* (213̄1) twin in hcp Ru doped with H at the boundary, one solute atom per 0.93 nm²: r2SCAN (remark: not checked against measurements; the host has moments that may be an artifact) E_seg^FS of an interstitial solute from bulk Ru, solute kept at its as-cleaved position (negative = bound) -0.95 eV
* O at the coincidence interface of Ru(0001) with O-terminated α-quartz SiO2(0001), one solute atom per 0.82 nm², matched at 13:4 surface cells, rotated by 13.9°, SiO2 strained by -0.9% and -0.9%: r2SCAN (remark: not checked against measurements; an idealized interface, with no sites tried inside the SiO2; the fracture surfaces are metastable; the bare oxygen-rich face may have a lower form) ΔE_FS of an interstitial solute, bulk Ru site to Ru fracture surface (negative if bound) -4.31 eV
* C at the Ru(0001)/bilayer graphene coincidence interface, one solute atom per 0.82 nm², matched at 13:16 surface cells, rotated by 13.9°, graphene strained by -1% and -1%: r2SCAN+rVV10 (remark: not checked against measurements; an idealized interface, with no sites tried inside the graphene; may not be fully relaxed) ΔE_FS of an interstitial solute, bulk Ru site to Ru fracture surface (negative if bound) -1.76 eV
* N at the coincidence interface of Ru(0001) with N-terminated TiN(111), one solute atom per 1.01 nm², matched at 16:13 surface cells, rotated by 13.9°, TiN strained by 0.3% and 0.3%: r2SCAN (remark: not checked against measurements; an idealized interface, with no sites tried inside the TiN) ΔE_FS of an interstitial solute, bulk Ru site to Ru fracture surface (negative if bound) -3.08 eV